{"compound": "Cd2InBi5", "space_group": "Cm", "method": "r2SCAN+rVV10, with independent particles", "film's extinction coefficient k at 193 nm": 1.93, "film's refractive index n at 193 nm": 0.49}
{"compound": "Ag2CdSiSeS3", "space_group": "Cm", "method": "PBEsol, with the gap widened to HSE06's", "electronic permittivity with the gap widened to HSE06's": 6.0, "static permittivity with the gap widened to HSE06's": 9.4}
{"compound": "Hf4PdCu", "space_group": "Cmmm", "system": "(131) surface", "method": "DFT (PBEsol)", "work function [eV]": 4.04}
{"compound": "VCrAs2", "space_group": "Pmc21", "method": "r2SCAN meta-GGA", "transmittance of daylight through a film 200 nm thick [%]": 0.00, "plasmonic quality −ε1/ε2 at 555 nm": 0.00, "reflectance at 555 nm [%]": 43, "contrast of the reflectance between polarisations at 555 nm [points]": 4}
{"compound": "CaMnO3", "space_group": "Pnma", "system": "(101) surface", "method": "r2SCAN meta-GGA", "remark": "may be polar", "surface energy [J/m²]": 1.44}
{"compound": "Y2TiN3", "space_group": "P-3m1", "method": "r2SCAN meta-GGA", "bulk modulus [GPa]": 201}
{"compound": "ScHf3N2", "space_group": "P-3m1", "method": "r2SCAN meta-GGA", "bulk modulus [GPa]": 158}
{"compound": "(310) MgBe2Te3 surface", "space_group": "Cmc21", "method": "r2SCAN+rVV10", "surface energy [J/m²]": 0.46}
{"compound": "Hf4GaSi", "space_group": "P4/mcc", "method": "r2SCAN meta-GGA", "net moment [μB per atom]": 0.00}
{"compound": "Mn17Fe12", "space_group": "I-43m", "method": "a learned potential, harmonic, on a structure that the potential relaxed and DFT didn't", "lowest optical phonon at Γ (negative if imaginary) by a learned potential [cm⁻¹]": 112, "highest phonon at Γ without the LO shift by a learned potential [cm⁻¹]": 323, "lowest phonon among the waves that double the cell (negative if imaginary) by a learned potential [cm⁻¹]": 72, "most imaginary phonon (negative, or 0 if there is none) by a learned potential [cm⁻¹]": 0, "top of the phonon spectrum by a learned potential [cm⁻¹]": 323, "mean phonon frequency by a learned potential [cm⁻¹]": 201}
{"compound": "K6CdTe4", "space_group": "P63mc", "method": "r2SCAN+rVV10", "net moment [μB per atom]": 0.00}
{"compound": "Pb3Ga3SbSi2O14", "space_group": "P321", "method": "G0W0@r2SCAN", "complexity factor of the holes by G0W0": 1.2, "hole mass by G0W0, in the lightest direction [mₑ]": 1.50, "hole mass by G0W0, in the heaviest direction [mₑ]": 1.74, "assured complexity factor of the holes by G0W0": 1.2, "assured density-of-states mass of the holes by G0W0 [mₑ]": 1.88}
{"compound": "ordered Hg0.25Cd0.75Te", "space_group": "I-42m", "method": "HSE06 hybrid DFT", "theoretical least direct gap [eV]": 1.15, "measured": "Hg0.25Cd0.75Te (alloy, F-43m): optical gap = 1.15 eV (film, electrodeposited as x = 0.72, annealed at 300 C with Hg loss, optical absorption)"}
{"compound": "L12 MgPt3", "method": "r2SCAN meta-GGA", "net moment [μB per atom]": 0.00}
{"compound": "Nb4SiTe4", "space_group": "Pbam", "method": "r2SCAN+rVV10", "width of the hyperbolic range of photon energy [eV]": 0.00, "chroma C*": 2, "lightness L*": 69.7, "redness a*": -2, "yellowness b*": 0.0, "share of sunlight that a flat surface absorbs [%]": 58}
{"compound": "Cd3Te2Se", "space_group": "Cc", "method": "r2SCAN+rVV10", "volume [Å³ per atom]": 32.4}
{"compound": "Al2GeS", "space_group": "I-42d", "system": "(110) surface", "method": "r2SCAN+rVV10", "surface energy [J/m²]": 0.89}
{"compound": "Tb3CuO6", "space_group": "P-1", "method": "r2SCAN+U with the gap of HSE06, with independent particles", "film's extinction coefficient k at 193 nm": 0.20, "film's refractive index n at 193 nm": 1.82}
{"compound": "NaAgO", "space_group": "I4/mmm", "method": "r2SCAN+rVV10", "shear modulus [GPa]": 21, "Young's modulus [GPa]": 55}
{"compound": "CaTm3Mn4Si4", "space_group": "P4mm", "method": "r2SCAN meta-GGA", "remark": "4f moments left out", "net moment [μB per atom]": 0.00}
{"compound": "YMn2B6", "space_group": "Immm", "method": "r2SCAN meta-GGA", "largest atomic moment [μB]": 1.94, "magnetisation [T]": 0.00, "size of the spin polarisation at Fermi level [%]": 0.00, "lead of parallel spins over the best other order [meV per magnetic atom]": -134}
{"compound": "Y2B3C2", "space_group": "Cmmm", "method": "optB86b-vdW", "net moment [μB per atom]": 0.00}
{"compound": "PrRhIn4", "space_group": "Cmcm", "system": "(110) surface", "method": "r2SCAN+rVV10", "work function [eV]": 3.88}
{"compound": "(102) SrRh2Sb2 surface", "space_group": "P4/nmm", "method": "r2SCAN+rVV10", "surface energy [J/m²]": 1.08}
{"compound": "Tb5Tl3", "space_group": "I4/mcm", "method": "r2SCAN meta-GGA", "ratio of the second-greatest to the greatest of the three principal plasma energies": 0.49, "share of sunlight that a flat surface absorbs [%]": 48, "transmittance of daylight through a film 10 nm thick [%]": 31, "plasmonic quality −ε1/ε2 at 250 nm": 0.1573, "reflectance at 250 nm [%]": 47, "contrast of the reflectance between polarisations at 250 nm [points]": 1}
{"compound": "Y4Mg3Ir2", "space_group": "P2/m", "system": "(10-2) surface", "method": "DFT-LDA", "work function [eV]": 3.20}
{"compound": "alpha-barium dichromate", "method": "r2SCAN+U", "energy of formation [eV per atom]": -2.12}
{"compound": "Tb4Fe29Si5", "space_group": "C2/m", "method": "r2SCAN meta-GGA", "volume [Å³ per atom]": 13.5}
{"compound": "A15 Mo3Sn", "space_group": "Pm-3n", "method": "r2SCAN meta-GGA", "volume [Å³ per atom]": 16.5}
{"compound": "ScInS3", "space_group": "I41/amd", "method": "HSEsol", "theoretical least direct gap [eV]": 2.40, "density [g/cm³]": 3.74, "energy above competing phases [meV/atom]": 31}
{"compound": "aluminum antimonide", "method": "r2SCAN+rVV10", "largest acousto-optic figure of merit for longitudinal sound [10⁻¹⁵ s³/kg]": 34.28, "largest Brillouin figure n⁷p²/ρv [10⁻⁹ m² s/kg]": 129, "change of the mean refractive index with pressure [10⁻³ per GPa]": -15.80, "largest stress-optic coefficient [per TPa]": 31.3}
{"compound": "MgNiGe2O6", "space_group": "R3", "system": "temperature: 300, grain: 50", "method": "Boltzmann equation in r2SCAN", "mean width of the phonons, as a share of their frequency, at 300 K by the Boltzmann equation in r2SCAN [%]": 1.22, "share of the lattice thermal conductivity that is tunnelling between modes at 300 K by the Boltzmann equation in r2SCAN [%]": 1.88}